First-principles data

We ran r²SCAN on substitutionally Sb-doped Zn2SnO4 (P4122) (12.5% of Sn sites, 1.5×10²¹ cm⁻³) (neutral dopants arranged periodically, fixed undoped r2SCAN cell, without spin-orbit interaction) (remark: not checked against measurements) and found that its shift of the valence band edge on doping (aligned at the host's cores) is -0.058 eV, its spectral weight kept by the valence band edge is 99 %, its share of the valence band edge on Sb is 0.1 %, its shift of the conduction band edge on doping (aligned at the host's cores) is -0.159 eV, its spectral weight kept by the conduction band edge is 98 % and its share of the conduction band edge on Sb is 5.8 %.
When F-43m InP containing 6.1×10²⁰ cm⁻³ of Mn_In defects (3.12% of In sites) (neutral dopants repeated periodically, r2SCAN-rVV10 lattice constants of the undoped host, site symmetry -43m, SOC neglected) is calculated with TASK on r2SCAN geometries (remark: not checked against measurements), the shift of the valence band edge on doping (aligned at the host's cores) is 0.078 eV, the spectral weight kept by the valence band edge is 85 %, the share of the valence band edge on Mn is 6.7 %, the spin splitting of the valence band edge (minority minus majority) is -0.284 eV, the shift of the conduction band edge on doping (aligned at the host's cores) is 0.064 eV and the spectral weight kept by the conduction band edge is 97 %.
When rhombohedral InGaZnO4 (R3m) with Re substituting for 11.1% of the Zn (1.4×10²¹ dopants per cm³) (crystal with Ga and Zn in different layers, neutral dopants repeated periodically, lattice constants of the undoped crystal (r2SCAN), site symmetry 1, SOC excluded) is calculated with LAK on r2SCAN geometries (remark: not checked against measurements; another form is close in energy, and other methods may prefer it), the shift of the valence band edge on doping (aligned at the host's cores) is -0.136 eV, the spectral weight kept by the valence band edge is 68 %, the share of the valence band edge on Re is 1.0 %, the spin splitting of the valence band edge (minority minus majority) is 0.053 eV, the shift of the conduction band edge on doping (aligned at the host's cores) is 0.137 eV and the spectral weight kept by the conduction band edge is 52 %.
We ran TASK on r2SCAN geometries on cubic BN (F-43m) with S on 1.56% of the N sites (1.3×10²¹ cm⁻³) (periodic array of neutral dopants, at the undoped r2SCAN lattice, no spin-orbit coupling) (remark: not checked against measurements) and found that its shift of the valence band edge on doping (aligned at the host's cores) is 0.010 eV, its spectral weight kept by the valence band edge is 99 %, its share of the valence band edge on S is 2.1 %, its shift of the conduction band edge on doping (aligned at the host's cores) is -0.169 eV, its spectral weight kept by the conduction band edge is 98 % and its share of the conduction band edge on S is 5.1 %.
When InAlP2:Be (P-4m2, 12.5% of Al sites, [Be] = 1.4×10²¹ cm⁻³) (ordered alloy, periodic dopants in charge state q = 0, undoped lattice parameters from r2SCAN, w/o SOC) is calculated with TASK on r2SCAN geometries (remark: not checked against measurements), the shift of the valence band edge on doping (aligned at the host's cores) is 0.146 eV, the spectral weight kept by the valence band edge is 99 %, the share of the valence band edge on Be is 0.8 %, the shift of the conduction band edge on doping (aligned at the host's cores) is 0.137 eV, the spectral weight kept by the conduction band edge is 100 % and the share of the conduction band edge on Be is 1.2 %.
We ran TASK on r2SCAN geometries on bismuth-doped P6₃mc GaN with 1.39% substitution on the nitrogen sublattice (6.1×10²⁰ dopant atoms/cm³) (neutral dopants arranged periodically, fixed undoped r2SCAN cell, without spin-orbit interaction) (remark: not checked against measurements) and found that its shift of the valence band edge on doping (aligned at the host's cores) is -0.096 eV, its spectral weight kept by the valence band edge is 86 %, its share of the valence band edge on Bi is 0.9 %, its shift of the conduction band edge on doping (aligned at the host's cores) is 0.003 eV, its spectral weight kept by the conduction band edge is 95 % and its share of the conduction band edge on Bi is 0.5 %.
We ran TASK on r2SCAN geometries on c-Ge (Fd-3m) at a substitutional Be doping level of 3.4×10²⁰ cm⁻³ (atomic fraction 0.781%) (periodic arrangement of neutral dopant atoms, undoped bulk r2SCAN cell dimensions, without spin-orbit coupling, E_CBM evaluated at L) (remark: not checked against measurements) and found that its shift of the valence band edge on doping (aligned at the host's cores) is 0.091 eV, its spectral weight kept by the valence band edge is 97 %, its share of the valence band edge on Be is 1.1 %, its shift of the conduction band edge on doping (aligned at the host's cores) is 0.047 eV, its spectral weight kept by the conduction band edge is 98 % and its share of the conduction band edge on Be is 0.2 %.
When β-Ga2O3 (C2/m) with Te on 4.17% of the Ga sites (1.6×10²¹ cm⁻³) (periodic array of neutral dopants, site beside 6 O, at the undoped r2SCAN lattice, site symmetry m, no spin-orbit coupling) is calculated with TASK on r2SCAN geometries (remark: not checked against measurements; another form is close in energy, and other methods may prefer it), the shift of the valence band edge on doping (aligned at the host's cores) is -0.032 eV, the spectral weight kept by the valence band edge is 92 %, the share of the valence band edge on Te is 0.1 % and the spin splitting of the valence band edge (minority minus majority) is 0.015 eV.
We ran r²SCAN on F-43m InSb containing 4.5×10²⁰ cm⁻³ of Ga_In defects (3.12% of In sites) (periodically repeated neutral impurity, at the pure host's r2SCAN+rVV10 lattice constants, SOC not included) (remark: not checked against measurements) and found that its shift of the valence band edge on doping (aligned at the host's cores) is -0.006 eV, its spectral weight kept by the valence band edge is 99 %, its share of the valence band edge on Ga is 0.4 %, its shift of the conduction band edge on doping (aligned at the host's cores) is -0.048 eV, its spectral weight kept by the conduction band edge is 98 % and its share of the conduction band edge on Ga is 2.3 %.
We ran LAK on r2SCAN geometries on F-43m ZnTe containing 2.8×10²⁰ cm⁻³ of Br_Te defects (1.56% of Te sites) (periodically repeated neutral impurity, at the pure host's r2SCAN+rVV10 lattice constants, SOC not included) (remark: not checked against measurements) and found that its shift of the valence band edge on doping (aligned at the host's cores) is -0.029 eV, its spectral weight kept by the valence band edge is 97 %, its share of the valence band edge on Br is 0.2 %, its shift of the conduction band edge on doping (aligned at the host's cores) is -0.175 eV, its spectral weight kept by the conduction band edge is 62 % and its share of the conduction band edge on Br is 3.4 %.
When hexagonal SiC (4H, P6₃mc) with 3.0×10²¹ Tl atoms/cm³ occupying 6.25% of the C positions (ordered array of neutral impurities on hexagonal (h) sites, 4 nearest-neighbor Si, pure host's r2SCAN lattice, local symmetry 3m, spin-orbit coupling neglected) is calculated with TASK on r2SCAN geometries (remark: not checked against measurements; the structure may be peculiar to so small a cell; another form is close in energy, and other methods may prefer it), the shift of the valence band edge on doping (aligned at the host's cores) is -0.314 eV, the spectral weight kept by the valence band edge is 71 % and the share of the valence band edge on Tl is 0.3 %.
When F-43m InAs containing 5.6×10²⁰ cm⁻³ of Ca_In defects (3.12% of In sites) (periodically repeated neutral impurity, at the pure host's r2SCAN+rVV10 lattice constants, SOC not included) is calculated with TASK on r2SCAN geometries (remark: not checked against measurements), the shift of the valence band edge on doping (aligned at the host's cores) is 0.019 eV, the spectral weight kept by the valence band edge is 97 %, the share of the valence band edge on Ca is 1.5 %, the shift of the conduction band edge on doping (aligned at the host's cores) is 0.129 eV, the spectral weight kept by the conduction band edge is 91 % and the share of the conduction band edge on Ca is 0.1 %.